In₂(CN₂)₃ (space group R3̄c, rhombohedral), element: N | r2SCAN | mean screening shift of the N 1s core level: 1.66 eV